Calculated properties

NiSi2 (Fm-3m, no. 225), Ru dopant on a Si site | r²SCAN | Ru Bader charge: -0.54 e | magnetic moment on the Ru atom: 0 Bohr magnetons | relaxation volume: -3.3 Å^3 | shortest ruthenium-silicon distance: 2.50 Å | shortest ruthenium-nickel distance: 2.59 Å
O(2×2)/Ru(0001) surface with hcp-site O at 1/4 ML coverage, surface Ru atom (bonded to O and 9 Ru, and to O of the adsorbate; 1.1 Å below the adsorbate-free surface's top heavy atom) beside intact adsorbed (3-aminopropyl)triethoxysilane, θ = 0.57 nm⁻² | r2SCAN on r2SCAN+rVV10 geometries | ground-state Bader charge of Ru: 0.31 e | final-state Bader charge of Ru, including the core-hole charge: 0.00 e
a-InGaZnO4 (6.9 OH/nm²), Ru atom (in a molecule with no bond to the surface; bonded to 10 C) of intact adsorbed RuCp2, θ = 0.86 nm⁻² | r2SCAN on r2SCAN+rVV10 geometries (remark: one small patch, and a learned potential made the glass; the surface is metastable, as it has a lower form) | ground-state Bader charge of Ru: 0.57 e | final-state Bader charge of Ru, including the core-hole charge: 0.36 e | change in adsorbate Bader electron population from the ground state to the core-hole state (overestimates electron transfer): 0.08
bare GaN (10-10) substrate, Ru atom (in O4Ru; bonded to 4 O, and to N of the surface) of reacted RuO4 (split into O3Ru (on Ga and N) and O (on Ga)), θ = 1.01 nm⁻² | r2SCAN on r2SCAN+rVV10 geometries (remark: other products may be lower; less sure, as electrons probably drifted into a level that the hole pulls down) | final-state Bader charge of Ru, including the core-hole charge: 1.38 e | change in adsorbate Bader electron population from the ground state to the core-hole state (overestimates electron transfer): 0.86
Pd2Si (P-62m, no. 189), Ru diffusing by the vacancy mechanism, replacing palladium, with a palladium-site vacancy as its partner | r²SCAN | net atomic charge of Ru from Bader analysis, lowest-energy state: -0.78 e | magnetic moment of Ru in the lowest-energy state: 0 Bohr magnetons | ground-state relaxation volume: -6.3 Å^3 | shortest Ru-Si distance in the lowest-energy state: 2.33 Å | shortest Ru-Pd distance in the lowest-energy state: 2.85 Å
bare Rh(111), Ru atom (bonded to H and 6 C, and to 3 Rh of the surface) of intact adsorbed Ru(EtCp)2, coverage 1.01 per nm² | r2SCAN on r2SCAN+rVV10 geometries (remark: partly dissociated, with a bond stretched by over 18%) | ground-state Bader charge of Ru: 0.46 e | final-state Bader charge of Ru, including the core-hole charge: 0.15 e | change in adsorbate Bader electron population from the ground state to the core-hole state (overestimates electron transfer): 1.10
clean Al(111) surface, Ru atom (in C5H5Ru; bonded to 5 C, and to 4 Al of the surface) of the adsorbed product of the step RuCp2 → Ru(C5H5)* + C5H5*, θ = 0.91 nm⁻² | r2SCAN on r2SCAN+rVV10 geometries (remark: the product may have lower forms) | ground-state Bader charge of Ru: -1.98 e | final-state Bader charge of Ru, including the core-hole charge: -1.91 e | change in adsorbate Bader electron population from the ground state to the core-hole state (overestimates electron transfer): 0.84